Simulation summary

LDA run on ordered Sn0.5Si0.25Ge0.25O2 (#1) (remark: doubtful: the cell and its end members may not have kept one structure) finished: energy relative to the composition-weighted average of SnSiO4 and SnGeO4 in their P21 forms = 46.71 meV per atom